Simulation summary

[TASK] an O vacancy near the interface of orthorhombic HfO2(100) on amorphous SiO2, 4.4 Å into the amorphous SiO2 from interface 1, at a site bonded to 2 Si (remark: one site in one model; a metastable level in HSE06; not converged with the cell's size; the same calculation in HSE06 missed its lab check): thermodynamic transition level (+2/+1) with respect to the valence band maximum of orthorhombic HfO2 = 3.77 eV